Q: What does r2SCAN give for Ga2Si2S7 in C2/m?
A: The ρ is 2.918 g/cm^3, the average distance from each atom to its closest neighbor is 2.160 Å, the a-axis length is 9.318 Å, the cell length b is 9.569 Å, the lattice parameter c is 6.069 Å and the conventional unit-cell parameter β is 117.9 deg.

Q: What does PBEsol give for ordered Zn0.5Cd0.5Te in P-4m2?
A: The ρ is 5.803 g/cm^3, the average distance from each atom to its closest neighbor is 2.702 Å, the a-axis length is 4.429 Å, the lattice parameter c is 12.64 Å and the mean Zn-site bond distance (CN = 4) is 2.651 Å.